Computed values

r2SCAN gives hexagonal La₂CoCuI (P6̄m2, hexagonal) a magnetic moment of 0.0 μ_B/atom.
r2SCAN gives orthorhombic K₂Pt₃Se₄ (Fmmm, orthorhombic) a volume of 26 Å³/atom.
rev-vdW-DF2 predicts that AuTa2S6 (C2/m) has a volume of 20 Å³/atom.
r2SCAN+U+rVV10 predicts that trigonal LiMnRuBr₆ (P312, trigonal) has a mass density of 4.73 g/cm3 and a formation energy with respect to competing phases of 51 meV per atom.
r2SCAN+U predicts that Li2MnCrO4 (P-1) has a largest atom-resolved magnetic moment of 3.32 μB, a μ_0M_s of 0.00 T and an energy gain of the FM state over the most stable alternative spin configuration of -47.2 meV per magnetic atom.
r2SCAN gives GdPd3Si2 (Imma) a volume of 17 Å³/atom.
PBEsol+DMFT at 600 K, paramagnetic gives Mn2TeO6 (P21/c) (double counting: following, kelvin: 600) a PM-phase electronic gap within DMFT of 1.1 eV, a maximum persistent local moment μ_loc (one Cartesian component, paramagnetic DMFT) of 3.9 μB and a maximum DMFT instantaneous local moment √⟨m_z²⟩ of 3.97 μB.
r2SCAN+U+rVV10 gives triclinic MgNi(OH)₆ (P1, triclinic) a magnetic moment of 0.0 μ_B/atom.
r2SCAN+U predicts that monoclinic NaCoVSiO₆ (C2, monoclinic) has an enthalpy of formation of -2.4 eV atom⁻¹.
r2SCAN+rVV10 gives trigonal LiMnGeF₇ (P3̄, trigonal) a volume of 11 Å³/atom.
PBE gives hexagonal W₂Be₃B (P6₃/mmc, hexagonal) a magnetic moment of 0.0 μ_B/atom.
r2SCAN+U gives triclinic FeVO₄·H₂O (P1̄, triclinic) a mass density of 3.28 g/cm3 and a formation energy with respect to competing phases of -12 meV per atom. In the lab, FeVO4·H2O (P-1) shows a density of 3.28 g/cm³ (schubnelite).
HSE06+D3 gives rhombohedral Na₄NbS₂F₃ (R3m, rhombohedral) a calculated smallest direct gap of 2.25 eV, a mass density of 3.65 g/cm3 and a formation energy with respect to competing phases of 20 meV per atom.
r2SCAN+rVV10 predicts that tetragonal LiBaSeF (P4/nmm, tetragonal) has a calculated energy band gap of 3.7 eV.
r2SCAN+rVV10 gives rhombohedral LuCuTe₂ (R3m, rhombohedral) an enthalpy of formation of -1.0 eV atom⁻¹.
r2SCAN+rVV10 predicts that LiCu3Se3 (R-3) has an enthalpy of formation of -0.4 eV atom⁻¹.